Calculated properties

| compound | space group | method | result |
|---|---|---|---|
| AgC2O2 | P21/c | r²SCAN and r²SCAN+rVV10 | high-frequency dielectric constant ε∞ 4.25; lattice contribution to the static dielectric constant 5.36; optical refractive index 2.06; n_max − n_min 0.354; optical reflectivity at photon energies below Eg 0.120; electronic polarizability 7.32 Å³ per formula unit |
| Sr3Mn2VO9 | P2/c | HSE06 | high-frequency dielectric constant ε∞ 8.16; optical refractive index 2.86; n_max − n_min 0.585; optical reflectivity at photon energies below Eg 0.232; electronic polarizability 28.8 Å³ per formula unit |